MgTiTa2O8 [C2], Nb substitutional on Ti, 1 in 4; DFT-r2SCAN; lattice parameter a 6.675 angstrom; b-axis lattice constant 10.52 angstrom; length of lattice vector c 4.869 angstrom; avg. dopant–NN distance (4 neighbors) 1.952 angstrom; relative change in volume per atom 0.742 %